formula, symmetry, case, method, remark, static dielectric constant, expt.
Na2ZnSiTe4, I-4, -, PBEsol, -, 11.3, -
BaTiO3, Amm2, +3.38% shear strain between [100] and [001], PBEsol, -, 51.5, "unstrained BaTiO3 (orthorhombic perovskite, Amm2): static permittivity = 800 (213 to 268 K, approximate, below 100 MHz)"
calcium pyrovanadate (Ca2V2O7), P-1, -, PBEsol, -, 14.5, -
BeLi2SiTe4, I-4, -, PBEsol, -, 9.0, -
ordered Cs0.25K0.75H, I4/mmm, +1.6% equibiaxial strain in (001), r²SCAN, -, 12.7, -
TlTeS, P1, +1.5% equibiaxial strain in (001), r²SCAN, doubtful, 22.9, -
K2LaYO4, P2/m, shear strain of +1.12% between the [010] and [001] directions, r²SCAN, -, 16.1, -
Ag2ZnSiS4, Pmn21, +2% equibiaxial strain in (001), PBEsol, doubtful, 9.5, -